DFT-PBEsol gives the v_{V}⁰ defect in VSbO5 [C2/c, No. 15] (28-atom host supercell) a calculated maximum gap around the Fermi energy of 0.598 eV and a calculated energy separation between the highest filled and lowest empty states of 0.598 eV.

DFT (r2SCAN) gives the (010) surface of CsLiCdO2 [P-1] (5.6 Å film) an EA of 1.93 eV.